Ca₂AlBiO₆ (#146) was studied in r2SCAN+D3(BJ)-ATM (remark: doubtful: it includes the strain energy of another functional's geometry), where its formation energy equals -2.54 eV/atom.